First-principles data

| crystal | space group | functional | remark | result |
|---|---|---|---|---|
| Fr$_{2}$Ag$_{3}$Au$_{3}$S$_{4}$ | No. 2 | PBEsol | doubtful: the cell and its end members may not have kept one structure | FrAg$_{3}$S$_{2}$–FrAu$_{3}$S$_{2}$ mixing energy (P$\bar{3}$m1 endmembers as reference) -10.50 meV atom⁻¹ |
| NbMo$_{3}$ | No. 71 | HSE06 | - | DOS near E$_{F}$ (about ±0.4 eV) 0.420 states/eV per atom |